Calculated properties

A surface N atom (bonded to 2 H, and to O of the adsorbate; accepting an H bond from N, donating an H bond to N; 0.4 Å above the adsorbate-free surface's top heavy atom) beside reacted atomic O (turned into H2NO (with NH2 from the slab, on Si)) on (101)-oriented α-cristobalite SiO2 with 4.9 × 10¹⁴ surface NH2 groups/cm² (coverage 0.61 × 10¹⁴ cm⁻²) was studied in HSE06 ΔSCF on r2SCAN+rVV10 geometries (remark: its lab check passed, but had no case like this; one of several forms of this termination; the surface is metastable, as it has a lower form; other products may be lower), where its E_B(N 1s) (adsorbate-free surface E_vac = 0, calibrated to one experimental line) equals 404.98 eV.
Within r2SCAN ΔSCF on r2SCAN+rVV10 geometries, a surface N atom (bonded to 2 Si, and to C of the adsorbate; 0.3 Å below the adsorbate-free surface's top heavy atom) beside intact adsorbed RuCp2 on clean β-Si3N4(0001) slab (coverage 0.67 × 10¹⁴ cm⁻²) (remark: its lab check passed, but had no case like this; the surface is metastable, as it has a lower form; partly dissociated, with a bond stretched by over 18%) is found to have an E_B(N 1s) (adsorbate-free surface E_vac = 0, calibrated to one experimental line) of 402.89 eV, a N 1s chemical shift referenced to the substrate's own N 1s line of 0.26 eV, a N 1s XPS shift due to initial-state effects, measured from the substrate's own peak of 0.20 eV and a final-state contribution to the N 1s core-level shift relative to the substrate peak of 0.06 eV.
Within r2SCAN ΔSCF on r2SCAN+rVV10 geometries, an N atom (bonded to 3 H, and to Ge of the surface) of intact adsorbed NH3 on clean Ge(100)-p(2×2) with buckled dimers (coverage 0.78 × 10¹⁴ cm⁻²) is found to have an E_B(N 1s) (adsorbate-free surface E_vac = 0, calibrated to one experimental line) of 406.17 eV.